DFT results

Compound; Symmetry; Theory; Remark; Enthalpy of mixing ΔH_mix with respect to pure P63/mmc ruthenium and P63/mmc iridium [meV/atom]
IrRu; C2/m; MS2; doubtful: it includes the strain energy of another functional's geometry; -87.16